Simulation summary

amorphous InGa3Zn2O8 with an amorphous Al2O3 overlayer, Al atom (bonded to 4 O at 1.81 to 1.93 Å and 1 N at 1.84 Å; bonded to the added N; 3.4 Å into the amorphous Al2O3 from the interface) at an O vacancy with added N (charge 0; spin moment 1 μB; 5.2 Å into the amorphous Al2O3 from the interface) in a stack; HSE06 (remark: one small model of the interface; includes a wider rearrangement of the stack); intrinsic-atomic-orbital (IAO) charge of Al (ground state): 1.26 e
amorphous InGaZnO4 with an amorphous Al2O3 overlayer, O atom (bonded to 1 Al at 1.76 Å, 1 Ga at 1.81 Å and 1 Zn at 2.04 Å; 4.7 Å from the defect's centre; 0.1 Å into the amorphous InGaZnO4 from the interface) at an O vacancy (charge 0; 0.2 Å into the amorphous InGaZnO4 from the interface) in a stack; PBEsol ΔSCF on HSE06 geometries (remark: atoms' shifts narrowly missed their lab check; one small model of the interface); core-level O 1s binding-energy shift (relative to the same atom without the defect): -0.03 eV; initial-state part of the O 1s shift (relative to the same atom without the defect): -0.07 eV; final-state (screening) part of the O 1s shift (relative to the same atom without the defect): 0.04 eV
complex formation equilibrium NH2OH + [Co(NH2OH)2(H2O)4]²⁺ ⇌ [Co(NH2OH)3(H2O)3]²⁺ + H2O in aqueous medium, ligand, in any protonation state: hydroxylamine; ωB97M-V/SMD//B3LYP-D4 with 12 explicit outer waters (remark: this method missed its lab check; the method's mean absolute error on like measurements is 2.5 log units); log10 of the binding constant at 25 °C: 2.3; standard Gibbs energy of reaction at 25 °C: -13.3 kJ/mol
the aqueous cleavage of the Si-B bond of SiH2(OH)-BH3⁻ (a cluster model of boron-doped silicon) by acid hydrolysis with H3O⁺, 3 further explicit waters, etchant at 1 mol/L, direct path with no adduct; LC-ωPBE-D3(BJ)/SMD//B3LYP-D4 (remark: this method missed its lab check; probably too high, as the hydronium must stay beside the bond); Gibbs energy barrier at 25 °C (largest rise from the reactants or any minimum reached first): 70.3 kJ/mol; log10 of the Eyring rate per bond in s⁻¹ (25 °C, 1 mol/L of etchant): 0.5
β-Si3N4, Al_Si–Si_N complex, charge +1, spin 1/2, on the N site with 3 Si at a mean 1.73 Å, about C1 symmetry, nucleus: N with 3 Si at 1.72 to 1.73 Å, 3.09 Å from the atom with the most spin; HSE06 (remark: this charge is never the stable one); isotropic ¹⁴N hyperfine coupling a: 10.7 MHz; axial ¹⁴N hyperfine coupling b (A∥ = a + 2b): 2.17 MHz; quadrupole coupling eQVzz/h of ¹⁴N: -2.07 MHz; field-gradient asymmetry η: 0.17; net spin on the atom (in its Voronoi cell): 0.043 electrons; net s spin on the atom (in its PAW sphere): 0.004 electrons
Ni2 Si1 in Pnma, orthorhombic, Co2Si-type structure, axes b < a < c, in shear on (101) along [010], other stresses relaxed; PBEsol (remark: the same calculation in r2SCAN missed its lab check); ideal shear strength (first peak of the true stress): 8.47 GPa
decomposition of Si3H8* to SiH3SiH2SiH2* + H* over Co/Si-terminated CoSi(100) in the presence of coadsorbed CH2CHCH2 (3.4 nm⁻²), 1.17 nm² cell; harmonic transition-state theory on RPBE//rev-vdW-DF2 (remark: the layer rearranges into a higher form than its reference, and a lower one may exist); log10 of the reaction probability per collision from the gas (300 °C, if the layer doesn't block it): -11.7
one adsorbed In atom on an Mo(211) substrate; RPBE (remark: the same calculation in r2SCAN+rVV10 missed its lab check on metal adatoms); adsorption energy from the free atom (negative if bound): -3.022 eV
Ir(acac)3* → Ir(acac)2* + acac* step on iridium (211) bearing 5.5 adsorbed CH3 per nm², 1.82 nm² cell, acac: acetylacetonate; r2SCAN+rVV10//rev-vdW-DF2 (remark: the same calculation in rev-vdW-DF2 missed its lab check on clean surfaces' barriers); activation barrier from the adsorbed reactant: 2.49 eV; energy of the transition state relative to the gas-phase reactant: 0.82 eV
Zr(NMe2)4 adsorbed on amorphous HfO2 with 6.7 F per nm², coverage 0.84 per nm², intact; HSE06-D3//r2SCAN+rVV10 (remark: not checked against measurements; one small patch, and a learned potential made the glass; the surface is metastable, as it has a lower form); adsorption energy (negative if bound): -3.00 eV
bare TiN(100) surface, C atom (in C6H5CoO; bonded to O and Co, and to Ti of the surface) of the adsorbed product of the step CoCp(CO)2 → Co(C5H5)(CO)* + CO*, coverage 0.86 per nm²; RPBE ΔSCF on r2SCAN+rVV10 geometries (remark: not checked against measurements; the product may have lower forms); core-level C 1s binding-energy shift (relative to C bonded to O and Co in gaseous CoCp(CO)2, after adding the adsorbate-free surface's work function): -4.59 eV
O2 adsorbed on bare TaC(100), coverage 0.78 per nm², intact; rev-vdW-DF2 (remark: the same calculation in r2SCAN+rVV10 missed its lab check; at best metastable, as a reacted form is lower in r2SCAN+rVV10); adsorption energy (negative if bound): -2.92 eV
ScAl in Pm-3m, free-standing 0.76 nm diameter [100] nanowire, 8 atoms per repeat, as Al4Sc4; r²SCAN (remark: magnetic here, unlike the bulk, perhaps spuriously; a lower magnetic state may have been missed); density of states at the Fermi level: 0.536 states/(eV atom)
Al3 Ga1 P4 in P-43m, cubic, Ag_Al, an ordered alloy; DD-RSH-CAM; zero phonon line (electron capture at charge -1): 1.18 eV; relaxation energy (electron capture at charge -1): 0.19 eV; mean phonon energy (electron capture at charge -1): 34 meV; lower bound on the Huang Rhys factor (electron capture at charge -1): 5.5; classical barrier to nonradiative capture (electron capture at charge -1): 1.32 eV; emission peak if radiative (electron capture at charge -1): 0.99 eV
non-crystalline In–Ga–Zn oxide with [In]:[Ga]:[Zn] = 2:3:1, O atom (bonded to 2 In and 1 Ga; 3.96 Å from the defect) at interstitial H (charge -1; as a hydroxyl; nearest metals Ga at 2.4 Å, Ga at 2.5 Å, In at 2.6 Å, Ga at 2.8 Å and In at 3.2 Å); r²SCAN (remark: not checked against measurements; a learned potential made the glass; the structure isn't a minimum in HSE06; metals trap two of the electrons, and in HSE06 such forms are almost never as stable as charge +1; without the cell's charged background, about 0.2 eV higher per unit of positive charge; with the core hole its sign may differ); initial-state O 1s binding-energy shift (relative to its element's mean in the defect-free film): -0.82 eV; initial-state O 1s binding-energy shift (relative to the same atom without the defect): -0.65 eV
B1 PbSe, Si_Se, with the pure elements as reservoirs; r2SCAN+rVV10 with HSE06 band edges (remark: not checked against measurements); formation energy with Fermi level in mid gap: 3.17 eV; most stable charge with Fermi level in mid gap: -2 e